Computed values

Cs3TaNb2O9 in P4mm by rSCAN => hole conductivity effective mass (directional harmonic mean) 1.592 m0